Calculated properties

According to DD-r2SCAN, a Br-for-O substitution in wurtzite ZnO (in its lowest form at each charge) (remark: not checked against measurements) has a lowest principal value of the elastic dipole (positive if it expands the crystal) (charge +1, Fermi level at the valence band top) of 16.5 eV, a middle principal value of the elastic dipole (positive if it expands the crystal) (charge +1, Fermi level at the valence band top) of 17.5 eV and a highest principal value of the elastic dipole (positive if it expands the crystal) (charge +1, Fermi level at the valence band top) of 17.5 eV.
According to r2SCAN+rVV10//rev-vdW-DF2, the reaction Mo(C6H6)2* → Mo(cyclo[CCHCHCHCHCH])(C6H6)* + H* on Mo(321) precovered with 10.8 O per nm² (1.67 nm² cell) (remark: the same calculation in rev-vdW-DF2 missed its lab check on clean surfaces' barriers; any barrier to entering the layer is left out) has an energy of the transition state relative to the gas-phase reactant of -0.94 eV.
According to rev-vdW-DF2//r2SCAN+rVV10, the previously adsorbate-free (110) face of rutile-structure GeO₂ loaded with 1.9 HBr per square nanometer (1.07 nm² cell) (remark: sensitive to the slab's thickness) has a shift of the vacuum level from the unmodified surface (against the potential deep in the slab) of -0.26 eV.
According to DFT (r2SCAN), intergranular chlorine diffusion along the Σ3(112)[11̄0] symmetrical tilt boundary in fcc rhodium (remark: this method missed its lab check) has an activation energy including any defect formation (along [1-10]) of 1.42 eV and an activation energy including any defect formation (along [11-1]) of 2.21 eV.
At the optB88-vdW//rev-vdW-DF2 level, the reaction IrCp(CO)2* → IrCp(CO)* + CO* on Ir(111) precovered with 5.6 CO per nm² (1.61 nm² cell) (remark: the same calculation in rev-vdW-DF2 missed its lab check on clean surfaces' barriers) shows an energy of the transition state relative to the gas-phase reactant of -2.23 eV.
According to r2SCAN+rVV10, an isolated slab with 6 metal-atom layers built from bulk P42/nmc Hf₀.₅Zr₀.₅O₂ in the (101) orientation (indexed on a 3.6 × 3.6 × 5.2 Å cell, Hf and Zr in alternate planes, with 2 H2O taken up on each face, doped with 1 La for Hf and 1 interstitial H per 45 Å² cell, dopants in the outermost cation layer at the face with the higher vacuum level before doping) (remark: not checked against measurements; sensitive to the arrangement of H) has a mean change on doping in the bond vectors of cation layer 1 (counted from the face with the higher vacuum level before doping) of 0.35 Å, a mean change on doping in the bond vectors of cation layer 2 (counted from the face with the higher vacuum level before doping) of 0.16 Å, a mean change on doping in the bond vectors of cation layer 3 (counted from the face with the higher vacuum level before doping) of 0.06 Å, a mean change on doping in the bond vectors of cation layer 4 (counted from the face with the higher vacuum level before doping) of 0.01 Å, a mean change on doping in the bond vectors of cation layer 5 (counted from the face with the higher vacuum level before doping) of 0.00 Å and a mean change on doping in the bond vectors of cation layer 6 (counted from the face with the higher vacuum level before doping) of 0.00 Å.
At the r2SCAN+rVV10 level, the etch step (*Ge)GeF3 + H(g) → *Ge• + GeHF3(g) (H• breaking the last Ge-Ge back bond) on Ge(111) terminated with one H per outermost Ge atom (1.25 nm² cell) shows a zero-point correction to the reaction energy (from the separated reactants to the separated products) of 0.20 eV.
According to LAK on r2SCAN geometries, a Zn atom (bonded to 5 O; 3.95 Å from the defect) at an O vacancy holding one H (charge -1; as H on metal; the missing O was bonded to 1 In, 1 Ga and 2 Zn; nearest metals Ga at 1.5 Å, Zn at 1.9 Å, In at 2.0 Å, Zn at 2.7 Å and Zn at 2.8 Å) in amorphous In-Ga-Zn oxide (In:Ga:Zn = 5:1:6) (remark: such values missed their lab check; a learned potential made the glass; it may ionize in a larger cell; metals trap two of the electrons, and in HSE06 such forms are almost never as stable as charge +1) has a quadrupole coupling C_Q of ⁶⁷Zn of 18.9 MHz.
At the hybrid DFT (HSE06) level, Nb on Zr's site next to Sr on Zr's site in monoclinic ZrO2 (space group P21/c) (charge -2, spin 1/2, about C1 symmetry, nucleus: Sr with 7 O at 2.29 to 2.48 Å, part of the defect, 3.34 Å from the atom with the most spin) shows a quadrupole coupling eQVzz/h of ⁸⁷Sr of 40.8 MHz, a field-gradient asymmetry η of 0.63 and a net spin on the atom (in its Voronoi cell) of 0.000 electrons.
At the r2SCAN+rVV10 level, the band of the antisymmetric C-H stretch of CH3 bonded to O (6 modes per cell) at the reacting site after the step Hf-O-H* + Ti(OMe)4 → Hf-O-Ti(OMe)3* + MeOH (earlier: HfCl4 binds at O-H and loses Cl as HCl, then H2O replaces the grafted group's Cl with OH, releasing HCl (three times)) on low-cristobalite SiO₂(101) (single-silanol coverage: 4.9 nm⁻²) (1.6 nm² cell) (remark: such values missed their lab check in r2SCAN+rVV10; the product may have lower forms) shows a harmonic wavenumber (intensity-weighted mean) of 3080 cm-1, an anharmonic wavenumber (Morse estimate) of 2947 cm-1 and a harmonic wavenumber with D in place of H of 2285 cm-1.
At the DFT (r2SCAN) level, a F-for-O substitution adjacent to a B-for-Mg substitution in B1 MgO (charge +2, Cs symmetry, local vibrational mode: the highest of 4) shows a share of the mode's kinetic energy (on the defect's B) of 0.74, a share of the mode's kinetic energy (on an O 1.40 Å from the defect's B) of 0.15, a share of the mode's kinetic energy (on an O 1.41 Å from the defect's B, the higher in share of 2 such) of 0.04, a share of the mode's kinetic energy (on an O 1.41 Å from the defect's B, the lower in share of 2 such) of 0.04 and an angle of the motion from a ⟨111⟩ direction (for the defect's B) of 22 degrees.
According to DFT (r2SCAN), Ru migration by the vacancy mechanism in Ni2Al3 (space group P-3m1) (on Al's site, paired with a vacancy of Al) (remark: in the lowest pair an atom of Ni has filled the Al vacancy and left its own site empty) has a Bader charge of Ru (in the lowest state) of -2.57 e, a magnetic moment of Ru (in the lowest state) of 0 μB, a relaxation volume (in the lowest state) of -1.6 Å³, a shortest Ru-Al distance (in the lowest state) of 2.50 Å and a shortest Ru-Ni distance (in the lowest state) of 2.56 Å.